Simulation summary

The (1 1 1) facet of intermetallic WZn3 in Pm-3m was studied in DFT-r2SCAN, where its surface formation energy equals 2.04 J m-2.
Within DFT-r2SCAN, L12 CrPd3 in Pm-3m is found to have a modulus of rigidity of 57 GPa and a Young's modulus of 154 GPa.
Within r2SCAN+U, at 300 K with vibrations, Gd2MoO6 in C2/c is found to have a V(300 K) from r2SCAN+U including phonons of 13.37 Å^3/atom.
Within derived from HSE06, and from the study of doping limits (r2SCAN, against HSE06's band edges), ordered GeSe0.75S0.25 in Pmn2_1 is found to have a separation of the n-type and p-type Fermi-level pinning energies of 0.47 eV.